First-principles data

- LaAu2AgAl2 (P-3m1): rev-vdW-DF2 N(E) within ~0.2 eV of EF 0.515 states/eV per atom
- LN-type zinc metatitanate, titanium-site nickel, 1 in 8: hybrid DFT (HSE06) lattice parameter a 5.064 Å, length of lattice vector c 13.60 Å, average nearest-neighbor distance at the 3-coordinate dopant site 1.861 Å, relative change in volume per atom -1.547 %
- hexagonal Ni₃In, indium-site cadmium, 1 in 6: DFT (r2SCAN) (remark: doubtful) total spin magnetic moment of the cell 5.454 μ_B
- tetragonal NaLiBa₂Nb₄O₁₂ (I4/mmm): DFT (r2SCAN) N(E) within ~0.4 eV of EF 0.179 states/eV per atom
- cubic lithium hexahydridoplatinate(IV) (Li₂PtH₆) (Fm-3m), platinum-site iron, 1 in 8: DFT (LDA) (remark: doubtful: it includes the strain energy of another functional's geometry) substitutional energy 3.58 eV
- monoclinic HfScZr₆Sb₄P₄ (Cm): HISS theoretical band-gap energy 0.00 eV
- tetragonal TiPd₄ (I4/m), (001) face, 5.8 Å film: hybrid DFT (HSE06) N(E) within ~0.2 eV of EF 0.327 states/eV per atom
- monoclinic Nb₄Pt (C2/m), (100) face, 13.2 Å film: DFT (PBEsol) WF 3.67 eV
- HfVSe4 (P21/m), sheet, 1 layer: rVV10 net magnetization 0.19 Bohr magnetons per atom
- WSnS₂Se₂, selenium-site tellurium (2-fold site) in a sheet, 25% Te: DFT (r2SCAN) N(E) within ~0.4 eV of EF 0.371 states/eV per atom
- trigonal Sr₅Nb₂V₂O₁₅ (P3m1): PET-OMAD-S (machine-learned potential) Γ-point frequency of the computational cell's topmost phonon branch 863.7 cm⁻¹
- cubic LiZrRhSn (F-43m), rhodium-site nickel, 1 in 8: DFT (r2SCAN) lattice parameter a 6.431 Å, average nearest-neighbor distance at the 8-coordinate dopant site 2.742 Å, relative change in volume per atom -0.519 %